crystal & space group & functional & lowest zone-center optical phonon frequency (negative if imaginary) [cm⁻¹] \\
\hline
Ba2ScBiSn2O9 & Cmmm & MACE-MPA-0 (machine-learned potential) & -185.2 \\
CaCo2O3 & Cmmm & MACE-MPA-0 (machine-learned potential) & -70.63 \\
Ba6NiZn & P-31c & PET-OMat-S (machine-learned potential) & 20.88 \\
AgC2N3 & Cmcm & rVV10 & 11.55 \\
Ba2Mo2CO5 & P4/mmm & MACE-MPA-0 (machine-learned potential) & 68.37 \\
Sb2SSeTe & C2/m & PET-OMat-S+D3(BJ) (machine-learned potential) & 42.06 \\
ordered In0.3Ga0.3Al0.4P0.6As0.4 & Cm & PET-OMat-S (machine-learned potential) & 39.48 \\
Ir2AgCuAl2 & P4mm & PET-OMat-S (machine-learned potential) & 38.33 \\
Ba3Ga2Ge2 & Immm & PET-MAD-S 1.6 (machine-learned potential) & 51.02 \\
AgCo2SbTe4 & I-42m & DFT-PBEsol & 36.44 \\
WAu5 & Cmmm & hybrid DFT (HSE06) & 58.13 \\
IrPbTe4 & P2/m & rVV10 & 48.00 \\